DFT results

With PBEsol ΔSCF on r²SCAN+rVV10 geometries, we obtain for a surface N atom (bonded to 5 Ti, and to Ga of the adsorbate; level with the adsorbate-free surface's top heavy atom) beside the adsorbed product of the step GaEt3 → GaEt2* + Et* on clean (100) surface of TiN (adsorbed at an areal density of 0.86/nm²) (remark: its lab check passed, but had no case like this; the product may have lower forms) a binding energy of the N 1s photoemission line (zero at the Fermi level, calibrated using one measured line) of 397.24 eV and a N 1s CLS relative to the substrate component of -0.19 eV. With r²SCAN ΔSCF on r²SCAN+rVV10 geometries, we obtain for a surface N atom (bonded to 3 Ga, and to Sn of the adsorbate; 0.1 Å above the adsorbate-free surface's top heavy atom) beside intact adsorbed Sn(NMe2)4 on clean (10-10) surface of GaN (adsorbed at an areal density of 1.01/nm²) (remark: its lab check passed, but had no case like this) a N 1s core-level binding energy (CLBE, from the surface's pre-adsorption vacuum level, aligned to one measured peak) of 401.95 eV, a N 1s CLS relative to the substrate component of 0.16 eV, an initial-state term of ΔE$_B$(N 1s) relative to the substrate line of 0.22 eV and a final-state relaxation term in BE(N 1s) − BE(substrate N 1s) of -0.06 eV. With HSE06 ΔSCF on r²SCAN+rVV10 geometries, we obtain for an N atom (bonded to 2 H and C, and to Hf of the surface; donating an H bond to O) of intact adsorbed aniline on hydroxylated monoclinic HfO2(001), with 7.6 bridging OH per nm² (coverage 0.95 per nm²) (remark: its lab check passed, but had no case like this) a N 1s core-level binding energy (CLBE, from the surface's pre-adsorption vacuum level, aligned to one measured peak) of 405.03 eV. With r²SCAN ΔSCF on r²SCAN+rVV10 geometries, we obtain for an N atom (in C6H18HfN3; bonded to 2 C and Hf) of reacted Hf(NMe2)4 (split into C6H18HfN3 (on O and Ti) and C2H6N (on Ti)) on bare rutile TiO2(110) (coverage 0.87 per nm²) (remark: its lab check passed, but had no case like this; other products may be lower) a N 1s core-level binding energy (CLBE, from the surface's pre-adsorption vacuum level, aligned to one measured peak) of 403.79 eV.